First-principles data

[r2SCAN0] ScGaBiAlO6 (space group R3): calculated electronic band gap = 5.3 eV
[LDA] Sc2ZnSnO6 (space group P-6m2), at 8 GPa: calculated electronic band gap = 0.3 eV